Computed values

[r2SCAN+rVV10] otherwise H-covered Si(001)-2×1, reaction SiH2Cl* + H* → SiH2* + HCl(g) (elimination from an adsorbed fragment; the group's Cl leaves with the other site's H, and its Si atom bonds to that site) at the two atoms of one dimer (Si-SiH2Cl and Si-H), 2.36 nm² cell: Cl-H distance at the transition state (a bond that the reaction forms) = 1.78 Å, Si-Si distance at the transition state (a bond that the reaction forms) = 2.45 Å, Si-Cl distance at the transition state (a bond that the reaction breaks) = 2.71 Å, Si-H distance at the transition state (a bond that the reaction breaks) = 1.77 Å, lower bound on the transition state's imaginary frequency = 473 cm-1